Computed values

r2SCAN predicts that a neutral gallium vacancy in Ga2 O1 Y4 (I4/mmm) (35-atom cell) has a mean outward relaxation of the nearest neighbours around the defect of 0.064 Å and a largest displacement magnitude among host-lattice atoms of 0.572 Å.
TM predicts that gold-site zinc in Au1 Ba1 Ge1 (P6$_3$/mmc) (1 in 8) has a density of electronic states g(E) within roughly 0.4 eV on either side of the Fermi level of 0.697 states/eV per atom.
r2SCAN predicts that the (110) surface of LaY5Al4 (P4/mmm) (7.5 Å film) (remark: doubtful: the cell's symmetry or starting geometry may have kept it from a lower structure) has a density of electronic states g(E) within roughly 0.2 eV on either side of the Fermi level of 1.153 states/eV per atom.
HSE06 predicts that the (001) facet of anticotunnite Mg$_2$Si (4.0 Å film) has an IP of 3.15 eV.
LDA predicts that I substituting for Se in Sc5PSe4 (I4/m) (1 in 12) has a density of electronic states g(E) within roughly 0.4 eV on either side of the Fermi level of 0.535 states/eV per atom.
MS-PBEl predicts that cobalt-site zinc (next to 6 Co, 3 Fe and 3 Ni) in Co3 Fe3 Ni4 (P3m1) (16.7% Zn) has a density of electronic states g(E) within roughly 0.4 eV on either side of the Fermi level of 0.809 states/eV per atom, a spin polarisation in the vicinity of the Fermi level of -57.63 %, a total spin magnetic moment of the cell of 29.44 μ_B and a maximum local spin moment of 2.676 μ_B.
PET-OMat-S (machine-learned potential) gives TiRu2Pt2Al3 (P4mm) a formation energy per atom of -0.87 eV per atom.
r2SCAN gives nickel-site scandium in Ge1 Ni2 O4 (Fd$\bar{3}$m) (1 in 8) a lattice parameter a of 8.291 Å, an average bond length at the dopant site (6 nearest neighbors) of 2.097 Å and a relative variation of the volume per atom of 2.529 %.